Calculated properties

Ga(Si) (5-fold site) in Ir4La2Si3V (P-4m2, tetragonal) (1 of 9 replaced) was studied in HISS, where its DOS near E_F (about ±0.4 eV) equals 0.366 states/eV per atom, its spin polarization near E_F equals -11.84 %, its total spin moment per cell equals 5.53 μB and its largest local magnetic moment (spin contribution) equals 1.844 μB.
Within TM, Pt(Pd) in Mn3Nb2Pd (P63/mmc, hexagonal) (1 of 6 replaced) is found to have a DOS near E_F (about ±0.4 eV) of 0.966 states/eV per atom.
As(S) (next to 2 Mo and 1 V) in Mo2S8VZr (Pmm2, orthorhombic) (1 of 16 replaced) was studied in MS-B86bl, where its DOS near E_F (about ±0.4 eV) equals 0.550 states/eV per atom.
Nb3S (C2, monoclinic) was studied in HSE06 hybrid DFT, where its DOS near E_F (about ±0.4 eV) equals 0.425 states/eV per atom.
Te(S) (4-fold site) in Co8RuS8 (I4/mmm, tetragonal) (1 of 16 replaced) was studied in r2SCAN meta-GGA, where its DOS near E_F (about ±0.4 eV) equals 0.508 states/eV per atom.
Sn(Cu) in Al3Cu2 (P-3m1, trigonal) (1 of 12 replaced) was studied in MGGAC, where its DOS near E_F (about ±0.4 eV) equals 0.241 states/eV per atom.
Within HSE06+D3(BJ), As(S) (site 1 of 2) in PtS2SnTe2 (P3m1, trigonal) (1 of 8 replaced) is found to have a DOS near E_F (about ±0.4 eV) of 0.156 states/eV per atom.
Neutral V(B) in AsB2Nb5 (Fmmm, orthorhombic) (32-site supercell) was studied in DFT (PBEsol), where its DOS near E_F (about ±0.4 eV) equals 0.426 states/eV per atom.
Within OFR2, Mg2Pd8Zn (Cmmm, orthorhombic) is found to have a DOS near E_F (about ±0.4 eV) of 0.742 states/eV per atom.
Within DFT (PBEsol), a neutral Co vacancy (14-fold site) in RuCo2Ni3Al6 (I4mm) (24-atom cell) is found to have a DOS near E_F (about ±0.4 eV) of 0.478 states/eV per atom, a total spin moment per cell of 0.000 μB and a largest local magnetic moment (spin contribution) of 0.000 μB.
Within SCAN+rVV10, TiPdZnAl (F-43m) is found to have a DOS near E_F (about ±0.4 eV) of 0.512 states/eV per atom.
Within vdW-DF, 1T-titanium diselenide is found to have a DOS near E_F (about ±0.4 eV) of 0.361 states/eV per atom.